First-principles data

individual Nb atom on the (100) surface of W by r2SCAN+rVV10 (remark: the slab's magnetism may be an artefact) → d_min(adatom–W) at the lowest-energy adsorption site 2.61 Å, adatom height at the lowest-energy site, relative to the outermost atom of the clean surface 1.50 Å, Bader charge at the preferred adsorption site 0.19 e, abs(ms) of the adatom from Hirshfeld partitioning, lowest-energy adsorption site 0.01 μB